DFT results

amorphous HfO2 with 6.7 OH per 100 Å² of surface, 1,3-dimethylimidazol-2-ylidene adsorbed, 1.19 nm² supercell | transition-state theory on ωB97M-V//r2SCAN+rVV10 (remark: not checked against measurements; one patch of a glass that a learned potential made) | Ea(molecular desorption, 250 °C) in the Arrhenius rate law: 1.65 eV | base-10 logarithm of the rate constant for desorption of the intact molecule in s⁻¹ at 150 °C: -1.9 | base-10 logarithm of the rate constant for desorption of the intact molecule in s⁻¹ at 250 °C: 1.9 | base-10 logarithm of the rate constant for desorption of the intact molecule in s⁻¹ at 350 °C: 4.5 | base-10 logarithm of the rate constant for desorption of the intact molecule in s⁻¹ at 450 °C: 6.3